Computed values

| Compound | Space group | System | Method | Average volume per atom [Å³/atom] |
|---|---|---|---|---|
| Li₂MnV₃O₈ | #160 | R3 starting model, optimized at 2 GPa | PBE | 10.1 |
| Ni3AlBi | P-6m2 | - | PBE | 15.5 |